Simulation summary

Calculations on a substitutional Bi impurity at the Hf site in Ba3 Hf2 O9 Zr1 (space group No. 164) (1-in-6 replacement) with BEEF-vdW yield a net spin moment of the cell of 0.999 μB and a largest spin moment on one atom of 0.215 μB. With r²SCAN, we obtain for Co1 Y2 Zn1 (space group No. 225) a lattice constant a of 6.875 Å, a density of 6.175 g/cm³, a mean distance to the nearest neighbour of 2.977 Å and a shortest distance between two atoms of 2.977 Å. Calculations on Ge substituting for In (site 2 of 3) in ZnIn3AsSe4 (space group P1) (1 in 12) with vdW-DF-cx (remark: doubtful: the moment doesn't fit the electron count, so bands are partly filled on this k-mesh) yield a net spin moment of the cell of 0.868 μB and a largest spin moment on one atom of 0.146 μB. Calculations on a substitutional Li impurity at the Ni site (site 4 of 4) in Fe4 Ni7 Pt3 (space group No. 123) (14.3% Li-doped) with v2-sregTM yield a density of states within about 0.4 eV of the Fermi level of 0.968 states/eV per atom, a spin polarisation near the Fermi level of -52.20 %, a net spin moment of the cell of 15.83 μB and a largest spin moment on one atom of 2.775 μB. Calculations on O substituting for N (site 4 of 4) in YScN2 (space group Cmmm) (1 in 24) with PBEsol yield a substitution energy of -3.4 eV. Calculations on the neutral Cu vacancy (next to 4 Ag, 4 Co and 4 Cu) in Ag1 Co1 Cu3 (space group No. 107) (25-atom host supercell) with PBEsol+DMFT yield a largest lasting moment of a d shell in the paramagnet of 1.386 μB and a largest instantaneous moment of a d shell of 1.756 μB. With PBEsol, we obtain for Ag substituting for Pd (site 3 of 3) in Pd5In6 (space group C2/m) (1 in 15) a density of states within about 0.4 eV of the Fermi level of 0.333 states/eV per atom. With r2SCAN+D4, we obtain for neutral Ga on the Al site (site 1 of 2) in Al2 Ga1 N3 (space group No. 12) (48-atom supercell, elemental reference states) (remark: doubtful: it includes the strain energy of another functional's geometry) a formation energy of 2.6 eV. Calculations on the neutral Sn self-interstitial in Mg1 O8 Sn3 Zn1 (space group No. 8) (26-atom supercell, elemental reference states) with WC (remark: doubtful: it includes the strain energy of another functional's geometry) yield a formation energy of 3.3 eV. With HSE06, we obtain for the (11-20) Ba1 Cu1 Ge1 Sr1 surface (space group No. 160) (t_film = 8.6 Å) (remark: doubtful: it includes the strain energy of another functional's geometry) a surface energy of 0.6 J/m². With PBEsol, we obtain for the neutral W vacancy in B4 U1 W1 (space group No. 65) (24-atom host supercell) a density of states within about 0.4 eV of the Fermi level of 0.813 states/eV per atom, a spin polarisation near the Fermi level of 10.00 % and a largest spin moment on one atom of 0.454 μB. With HSEsol, we obtain for YAlCO (space group R-3m) a computed smallest direct gap of 1.915 eV.